Calculated properties

The B<sub>Ga</sub>–P<sub>N</sub> pair in alpha-gallium(III) nitride (charge +1, spin 1/2, about Cs symmetry, nucleus: Ga with 3 N at 1.92 to 1.93 Å and 1 P at 2.25 Å, 2.25 Å from the atom with the most spin, mean of 2 alike) was studied in r2SCAN on HSE06 geometries (remark: this charge is never the stable one; the isotropic part lacks core polarization; in a test radical the isotropic part was over 25% off the all-electron value), where its Fermi contact term for ⁶⁹Ga equals -41.2 MHz and its Ga-69 dipolar hyperfine constant A<sub>dip</sub> (A∥ = A<sub>iso</sub> + 2A_dip) equals 3.06 MHz.